ordered Hg<sub>0.6</sub>Zn<sub>0.4</sub>Te (R3m) by r2SCAN meta-GGA -> formation energy from the elements -0.32 eV atom⁻¹
Hf<sub>6</sub>SiGe<sub>5</sub> (C2) by SevenNet-l3i5 (machine-learned potential) -> formation energy from the elements -0.68 eV atom⁻¹
In<sub>3</sub>NAs<sub>2</sub> (Imm2) by SevenNet-l3i5 (machine-learned potential) -> formation energy from the elements -0.02 eV atom⁻¹
GaSb<sub>3</sub>S<sub>2</sub>Se<sub>2</sub>Te<sub>2</sub> (Cm) by PET-MAD-S 1.6 (machine-learned potential) (remark: doubtful: it includes the strain energy of another functional's geometry) -> formation energy from the elements -0.28 eV atom⁻¹
IrNi7Ge4 (P-3m1) by optB88-vdW (remark: doubtful: it includes the strain energy of another functional's geometry) -> formation energy from the elements -0.20 eV atom⁻¹
Hf4NbCN4 (R3m) by BEEF-vdW (remark: doubtful: it includes the strain energy of another functional's geometry) -> formation energy from the elements -1.41 eV atom⁻¹
LaGaSn (P6/mmm) by r2SCAN meta-GGA (remark: doubtful: it includes the strain energy of another functional's geometry) -> formation energy from the elements -0.61 eV atom⁻¹
ScIrNiGe2 (I-4m2) by OFR2 (remark: doubtful: it includes the strain energy of another functional's geometry) -> formation energy from the elements -0.57 eV atom⁻¹
stannite-type Cu<sub>2</sub>ZnGeTe<sub>4</sub> by vdW-DF-cx -> formation energy from the elements -0.01 eV atom⁻¹
CsRb<sub>2</sub>TcO<sub>4</sub> (I-42m) by DFT-LDA (remark: doubtful: it includes the strain energy of another functional's geometry) -> formation energy from the elements -1.80 eV atom⁻¹
ordered CdSe<sub>0.5</sub>Te<sub>0.5</sub> (P4/nmm) by vdW-DF3-opt1 -> formation energy from the elements -0.35 eV atom⁻¹
Ga<sub>6</sub>PAs<sub>5</sub> (C2) by SevenNet-0 (machine-learned potential) -> formation energy from the elements -0.36 eV atom⁻¹
La<sub>4</sub>Ga<sub>3</sub> (R-3) by PET-OMAD-S (machine-learned potential) -> formation energy from the elements -0.56 eV atom⁻¹
Pd<sub>4</sub>Ir<sub>4</sub>Si<sub>3</sub>Ge (I4mm) by HSE06 hybrid DFT -> formation energy from the elements -0.63 eV atom⁻¹
Li2PbGeS3Se (Cc) by HSE06 hybrid DFT -> formation energy from the elements -0.87 eV atom⁻¹
MgTi<sub>2</sub>B<sub>6</sub> (P6/mmm) by PET-MAD-S 1.6 (machine-learned potential) -> formation energy from the elements -0.78 eV atom⁻¹